First-principles data

crystal, system, method, remark, result
aqueous [Ir(C2H3N3)(OH)(H2O)4]²⁺, "octahedral, singlet, ligand bound by 1 ring N, protonated at ring N; ligand, in any protonation state: 1,2,4-triazole", B3LYP-D4/C-PCM with no outer waters, -, O–H bond length of the H with the most positive partial charge 0.975 angstrom; ZPE correction 471.3 kJ mol⁻¹; number of atoms coordinated to Ir 6
La(C₃H₃O₄)(H₂O)₈²⁺ (aq), "tricapped trigonal prismatic, singlet, ligand bound by 1 carboxyl O, protonated at carboxyl O; ligand, in any protonation state: malonate", B3LYP-D4/C-PCM with no outer waters, -, O–H bond length of the H with the most positive partial charge 0.977 angstrom; ZPE correction 674.0 kJ mol⁻¹; number of atoms coordinated to La 9
[Pt(SO₄)(OH)₂(H₂O)₃] dissolved in water, "octahedral, singlet, ligand bound by 1 sulfuryl O; ligand, in any protonation state: sulfate", B3LYP-D4/C-PCM with no outer waters, -, O–H bond length of the H with the most positive partial charge 0.978 angstrom; ZPE correction 323.1 kJ mol⁻¹; number of atoms coordinated to Pt 6
CeO(C₂H₅NO₂)(H₂O)₅²⁺ (aq), "pentagonal bipyramidal, singlet, ligand bound by 1 carboxyl O, protonated at amine N; ligand, in any protonation state: glycinate", B3LYP-D4/C-PCM with no outer waters, -, O–H bond length of the H with the most positive partial charge 0.971 angstrom; ZPE correction 535.6 kJ mol⁻¹; number of atoms coordinated to Ce 7
aqueous [Y(C2O4)(OH)(H2O)5], "dodecahedral, singlet, ligand bound by 2 carboxyl O; ligand, in any protonation state: oxalate", B3LYP-D4/C-PCM with no outer waters, -, O–H bond length of the H with the most positive partial charge 0.970 angstrom; ZPE correction 412.7 kJ mol⁻¹; number of atoms coordinated to Y 8
aqueous [MoO3(C6H5O3)(H2O)]⁻, "distorted octahedral, singlet, ligand bound by 1 carbonyl O and 1 phenolic O; ligand, in any protonation state: maltolate", B3LYP-D4/C-PCM with no outer waters, -, O–H bond length of the H with the most positive partial charge 0.970 angstrom; ZPE correction 355.2 kJ mol⁻¹; number of atoms coordinated to Mo 6
[Cr(NO₃)(OH)(H₂O)₄]+ in aqueous media, "octahedral, quartet, ligand bound by 1 O; ligand, in any protonation state: nitrate", B3LYP-D4/C-PCM with no outer waters, a structure keeps a stray imaginary mode, O–H bond length of the H with the most positive partial charge 0.973 angstrom; ZPE correction 343.2 kJ mol⁻¹; number of atoms coordinated to Cr 6
[Ge(H₂PO₄)(H₂O)₃]+ in aqueous media, "seesaw, singlet, ligand bound by 1 phosphoryl O, protonated at phosphoryl O ×2; ligand, in any protonation state: phosphate", B3LYP-D4/C-PCM with no outer waters, -, O–H bond length of the H with the most positive partial charge 0.975 angstrom; ZPE correction 296.7 kJ mol⁻¹; number of atoms coordinated to Ge 4
[SiO(C₇H₄O₃)(OH)₂]²⁻ anion in water, "tetrahedral, singlet, ligand bound by 1 phenolic O; ligand, in any protonation state: salicylate", B3LYP-D4/C-PCM with no outer waters, -, O–H bond length of the H with the most positive partial charge 0.968 angstrom; ZPE correction 340.0 kJ mol⁻¹; number of atoms coordinated to Si 4
[MoO(C₃H₂O₄)(OH)(H₂O)₂] dissolved in water, "distorted octahedral, doublet, ligand bound by 2 carboxyl O; ligand, in any protonation state: malonate", B3LYP-D4/C-PCM with no outer waters, -, O–H bond length of the H with the most positive partial charge 0.974 angstrom; ZPE correction 315.4 kJ mol⁻¹; number of atoms coordinated to Mo 6
Ni(C₆H₁₈N₄)(H₂O)₂²⁺ (aq), "octahedral, triplet, ligand bound by 4 amine N; ligand, in any protonation state: triethylenetetramine", B3LYP-D4/C-PCM with no outer waters, -, O–H bond length of the H with the most positive partial charge 0.971 angstrom; ZPE correction 831.7 kJ mol⁻¹; number of atoms coordinated to Ni 6
[Ti(C₂O₄)₂(H₂O)₃] dissolved in water, "pentagonal bipyramidal, singlet, ligand bound by 4 carboxyl O; ligand, in any protonation state: oxalate", B3LYP-D4/C-PCM with no outer waters, -, O–H bond length of the H with the most positive partial charge 0.973 angstrom; ZPE correction 340.7 kJ mol⁻¹; number of atoms coordinated to Ti 7
NiF(H₂O)₅²⁺ (aq), "six-coordinate octahedral, total spin 1/2", B3LYP-D4/C-PCM with no outer waters, -, O–H bond length of the H with the most positive partial charge 0.978 angstrom; ZPE correction 341.7 kJ mol⁻¹; number of atoms coordinated to Ni 6
Ru(HO₂)₂(H₂O)₄²⁺ (aq), "octahedral, triplet, ligand bound by 2 O, protonated at O ×2; ligand, in any protonation state: peroxide", B3LYP-D4/C-PCM with no outer waters, "a ligand is largely a radical, so the oxidation state is only formal", O–H bond length of the H with the most positive partial charge 0.975 angstrom; ZPE correction 360.0 kJ mol⁻¹; number of atoms coordinated to Ru 6